Computed values

At the r²SCAN+rVV10 level, Ba₂Sr₂P₂O in I4/mmm shows a theoretical density of 4.45 g/cm^3, an energy relative to competing phases of -52 meV atom⁻¹ and a cohesion energy of 4.45 eV/atom.
At the r²SCAN level, CaCdO₂ in R3̄m shows a theoretical density of 5.75 g/cm^3, an energy relative to competing phases of 1 meV atom⁻¹ and a cohesion energy of 4.46 eV/atom.
At the r²SCAN level, Fe₂Ga in Immm shows a theoretical density of 8.07 g/cm^3, an energy relative to competing phases of 64 meV atom⁻¹, a cohesion energy of 4.11 eV/atom and a N(EF) of 0.42 per eV per atom.
At the r²SCAN level, Ba₃SnO in Imma shows a theoretical density of 5.54 g/cm^3, an energy relative to competing phases of -59 meV atom⁻¹, a cohesion energy of 4.07 eV/atom and a N(EF) of 0.02 per eV per atom.
According to r²SCAN+rVV10, Al4SnGeTe2 in I-42m has a theoretical density of 4.08 g/cm^3 and a cohesion energy of 3.62 eV/atom.
According to r²SCAN+rVV10, Sc₁₀O₆Se₉ in P1̄ has a theoretical density of 4.68 g/cm^3, an energy relative to competing phases of 75 meV atom⁻¹ and a cohesion energy of 6.01 eV/atom.
At the r²SCAN level, Er₂HfS₅ in C2/m shows a theoretical density of 5.57 g/cm^3 and an energy relative to competing phases of 33 meV atom⁻¹.
According to r²SCAN+rVV10, AgCdGaTe3 in Cm has a theoretical density of 5.88 g/cm^3, an energy relative to competing phases of 22 meV atom⁻¹ and a cohesion energy of 2.86 eV/atom.
At the r²SCAN level, ScCoSi3 in Cmmm shows a theoretical density of 4.15 g/cm^3, an energy relative to competing phases of 19 meV atom⁻¹, a cohesion energy of 5.12 eV/atom and a N(EF) of 0.42 per eV per atom.
According to r²SCAN, BaCo2Ge2 in I4/mmm has a theoretical density of 6.59 g/cm^3, an energy relative to competing phases of 53 meV atom⁻¹, a cohesion energy of 4.18 eV/atom and a N(EF) of 0.29 per eV per atom.
At the r²SCAN level, Be₂Al₂O₅ in C222₁ shows a theoretical density of 3.53 g/cm^3, an energy relative to competing phases of 150 meV atom⁻¹ and a cohesion energy of 6.25 eV/atom.
According to r²SCAN, Y4Cu2Cd3 in P2/m has a theoretical density of 6.48 g/cm^3, an energy relative to competing phases of 31 meV atom⁻¹, a cohesion energy of 3.38 eV/atom and a N(EF) of 0.72 per eV per atom.
According to r²SCAN, Be3MnSe4 in I-42m has a theoretical density of 4.33 g/cm^3, an energy relative to competing phases of 51 meV atom⁻¹ and a cohesion energy of 3.98 eV/atom.
According to r²SCAN+rVV10, CsKHgGeTe₄ in C2/c has a theoretical density of 5.12 g/cm^3, an energy relative to competing phases of 14 meV atom⁻¹ and a cohesion energy of 2.70 eV/atom.
According to r²SCAN, Ba₂CdTaO₆ in Fm3̄m has a theoretical density of 7.48 g/cm^3, a cohesion energy of 5.67 eV/atom and a N(EF) of 0.507 per eV per atom.
At the r²SCAN level, La₃AgIn₂S₈ in I4̄2d shows a theoretical density of 4.80 g/cm^3, an energy relative to competing phases of 46 meV atom⁻¹ and a cohesion energy of 4.69 eV/atom.
According to r²SCAN+rVV10, Sb₂SeS₂ in R3m has a theoretical density of 5.09 g/cm^3, an energy relative to competing phases of 50 meV atom⁻¹ and a cohesion energy of 3.15 eV/atom.
According to r²SCAN, C in Fd-3m has a theoretical density of 3.54 g/cm^3 and a cohesion energy of 7.50 eV/atom. As measured, C (Fd-3m) has a density of 3.5 g/cm³ (diamond, CVD) and a cohesive energy of 170 kcal/mol, or 7.37 eV per atom (diamond, approximate).
According to r²SCAN+rVV10, K₃Bi₂InS₆ in R3m has a theoretical density of 4.30 g/cm^3, an energy relative to competing phases of 98 meV atom⁻¹ and a cohesion energy of 3.34 eV/atom.
According to r²SCAN, La₃Si₆N₁₁ in P4bm has a theoretical density of 4.87 g/cm^3 and a cohesion energy of 6.15 eV/atom.
According to r²SCAN, Pt₂TiO₆ in P4₂/mnm has a theoretical density of 9.17 g/cm^3, an energy relative to competing phases of 8 meV atom⁻¹ and a cohesion energy of 5.19 eV/atom.
According to r²SCAN+rVV10, BiIrTe in P213 has a theoretical density of 12.56 g/cm^3, an energy relative to competing phases of -96 meV atom⁻¹ and a cohesion energy of 4.51 eV/atom. In experiments on BiIrTe (mayingite, Pa-3), the density is 12.77 g/cm³ (from X-ray cell).
According to r²SCAN+rVV10, AgGa₃Sb₂Te₂ in P4̄m2 has a theoretical density of 5.77 g/cm^3, an energy relative to competing phases of 23 meV atom⁻¹ and a cohesion energy of 3.10 eV/atom.
At the r²SCAN+U level, V2Mo2O11 in P1 shows a theoretical density of 3.96 g/cm^3 and an energy relative to competing phases of 21 meV atom⁻¹.
At the r²SCAN+D4 level, stibioclaudetite (SbAsO3) in P21/c shows a theoretical density of 5.05 g/cm^3 and an energy relative to competing phases of -18 meV atom⁻¹.
According to r²SCAN, nitrogen(III) fluoride in P6₃mc has a theoretical density of 1.96 g/cm^3, an energy relative to competing phases of -485 meV atom⁻¹ and a cohesion energy of 2.38 eV/atom.
At the r²SCAN level, YFe₃ in R3̄m shows a theoretical density of 6.75 g/cm^3, an energy relative to competing phases of 28 meV atom⁻¹, a cohesion energy of 4.52 eV/atom and a N(EF) of 0.58 per eV per atom.
According to r²SCAN+rVV10, BiSnSe2 in R-3m has a theoretical density of 7.45 g/cm^3, an energy relative to competing phases of 143 meV atom⁻¹, a cohesion energy of 3.13 eV/atom and a N(EF) of 0.44 per eV per atom.
At the r²SCAN level, aluminium tantalate in I4₁md shows a theoretical density of 7.30 g/cm^3, an energy relative to competing phases of 42 meV atom⁻¹ and a cohesion energy of 6.99 eV/atom. In the lab, AlTaO4 (alumotantite, Pbcn) shows a density of 7.47 g/cm³.
According to r²SCAN, ordered Hf₀.₅Ti₁.₅NbMo in R3m has a theoretical density of 8.39 g/cm^3, a cohesion energy of 5.60 eV/atom and a N(EF) of 1.175 per eV per atom.
According to r²SCAN, carborundum in P3̄m1 has a theoretical density of 3.15 g/cm^3, an energy relative to competing phases of 134 meV atom⁻¹ and a cohesion energy of 6.31 eV/atom. Experiment gives SiC (phase not stated) a density of 3.22 g/cm³ (298 K). Experiment gives SiC (zincblende, F-43m) a cohesive energy of 6.15 eV per atom.
At the r²SCAN+U level, NiRhTeO6 in P42nm shows a theoretical density of 6.65 g/cm^3 and an energy relative to competing phases of 20 meV atom⁻¹.